DFT results

La3AlC3 (lanthanum aluminum carbide) (space group Pnma)
functional: DFT-r2SCAN
calculated density: 6.13 g cm⁻³
energy above the convex hull of competing phases: 187 meV/atom
E_coh: 5.65 eV per atom
N(E_F): 0.07 per eV per atom

BeSiTe4Tl2 (space group I-42m)
functional: DFT-HSE06
theoretical lowest direct bandgap: 0.91 eV
theoretical E_g^SOC: 0.60 eV

Hf2CuN (hafnium copper nitride) (space group Cmcm), (1 5 0) facet
functional: DFT-r2SCAN
workfunction: 3.5 eV

Co2FeO4 (cobalt iron oxide) (space group Imma), (1 1 0) facet
functional: r²SCAN+U
ΔE_H* (anion site): -1.70 eV

BaC2CaO6 (space group P321)
functional: r²SCAN+rVV10
calculated density: 3.77 g cm⁻³
energy above the convex hull of competing phases: 2 meV/atom
E_coh: 6.18 eV per atom
observed: density 3.62 g/cm³ (paralstonite, X-ray density, X-ray cell)

Cu8V7WO32 (space group P1)
functional: r²SCAN+U+rVV10
remark: the magnetic order is undecided
total magnetic moment per atom: 0.0 Bohr magnetons per atom

Bi2W3O10(TeO3)2 (space group C2/c)
functional: HSE06 with spin-orbit coupling
theoretical E_g: 4.0 eV

AlCu2InS3Se (space group P1), germanium at the sulfur position (Ge_S)
functional: r²SCAN, against HSE06's band edges
acceptor transition level relative to the valence band maximum: 1.31 eV
deepest defect level measured from the nearest band edge: 0.56 eV

Ba16Mo8O48Sc7Zn (space group I4mm)
functional: r²SCAN+U
calculated density: 6.22 g cm⁻³

intermetallic Pt3Cd2 (space group P4/m)
functional: DFT-r2SCAN
cell volume per atom: 17 Å3/atom

As5Se8 (space group F-43m)
functional: r²SCAN+rVV10
bulk modulus: 38 GPa

intermetallic HgPb3 (space group P4/mmm)
functional: r²SCAN+rVV10
cell volume per atom: 29 Å3/atom

(3 3 1)-oriented intermetallic RhPtBe2 surface (space group Fm-3m)
functional: DFT-r2SCAN
workfunction: 4.7 eV

Y3ScO6 (yttrium scandium oxide) (space group R-3), (21-34) facet
functional: band alignment in G0W0 (on r²SCAN's bands)
G₀W₀ ionization energy (IE) of the lowest-energy facet: 6.87 eV
EA (G0W0, most stable surface): 0.02 eV

(02-21)-oriented Hg3In2SSe5 surface (space group R3)
functional: r²SCAN+rVV10
remark: perhaps lowered by a distortion
surface formation energy: 0.4 J m-2

(1 1 1)-oriented beta-MoO4Zn surface
functional: DFT-r2SCAN
surface formation energy: 0.6 J m-2

PtW7Se16 (space group P1)
functional: r²SCAN+rVV10
total magnetic moment per atom: 0.0 Bohr magnetons per atom

intermetallic TiAl2 (space group Cmmm)
functional: DFT-r2SCAN
heat of formation: -0.5 eV per atom

BaGe4O9 (space group P321)
functional: DFT-r2SCAN
calculated density: 5.10 g cm⁻³
energy above the convex hull of competing phases: -35 meV/atom
E_coh: 5.18 eV per atom
observed: BaGe4O9 (hexagonal): density 5.09 g/cm³

LaRhO3 (space group Pnma)
functional: DFT-r2SCAN
shear elastic modulus: 63 GPa
modulus of elasticity: 171 GPa

intermetallic ZrPd2Al5 (space group I4/mmm)
functional: DFT-r2SCAN
shear elastic modulus: 84 GPa
modulus of elasticity: 206 GPa

Fe2CoB2 (iron cobalt boride) (space group P4/mbm), (3 0 1) facet
functional: DFT-r2SCAN
workfunction: 4.9 eV

(0 1 0)-oriented intermetallic Ti11Co4Ga9 surface (space group Cmmm)
functional: RPBE
E_ad of H using RPBE: -0.62 eV
E_ads of OH (RPBE): -1.741 eV
RPBE-calculated ΔE_ads(H) − ΔE_ads(OH): 1.13 eV

SrPd4Si4 (strontium palladium silicide) (space group I4/m), (0 0 1) facet
functional: DFT-r2SCAN
remark: on (001), next to Pd and Si
final-state energy for H2 dissociation onto adjacent sites (r2SCAN): 0.27 eV